Simulation summary

We ran HSE on the (110) surface of WTiO4 in I41md (7.1 Å film) (remark: doubtful) and found that its electron affinity is 4.39 eV.
When a sheet of HfZrS3Se in C2/m (1 layer) is calculated with r2SCAN+rVV10, the electron affinity is 5.24 eV.
When the (010) facet of AgInZrTe₃ (silver indium zirconium telluride) in P2₁/m, #11 (4.1 Å slab) is calculated with r²SCAN, the electron affinity is 4.28 eV.
We ran HSE06+D3(BJ) on a sheet of Hf₂Ti₂SnS₁₀ (hafnium titanium tin sulfide) in C2/m, #12 (2 layers thick) and found that its electron affinity is 5.47 eV.
When the lithium sulfide (112̄0) surface in P6₃/mmc, #194 (5.8 Å slab) is calculated with r²SCAN, the electron affinity is 1.68 eV.
When the ordered Mg₀.₄Cd₀.₆S₀.₄Se₀.₆ (010) surface in Cm, #8 (4.2 Å slab) is calculated with HISS, the electron affinity is 3.26 eV.
We ran GGA-PBEsol on the RuPbTeO₆ (112̄0) surface in P312, #149 (5.3 Å slab) and found that its electron affinity is 5.21 eV.
We ran r²SCAN on the AlCdSbSe (112̄0) surface in R3m, #160 (6.5 Å slab) and found that its electron affinity is 4.20 eV.
When a sheet of YTeBr in Pmmn (2 layers) is calculated with r2SCAN+D3(BJ), the electron affinity is 4.07 eV.
We ran HSE on the (101̄0) facet of Rb₂PuCl₆ (rubidium plutonium chloride) in P3̄m1, #164 (18.8 Å slab) and found that its electron affinity is 4.40 eV.
When a sheet of 14H polytype of lead(II) iodide (1-layer slab) is calculated with rVV10, the electron affinity is 4.01 eV.
When a sheet of orthorhombic silicon diarsenide (3 layers thick) is calculated with r2SCAN+D3(BJ), the electron affinity is 3.92 eV.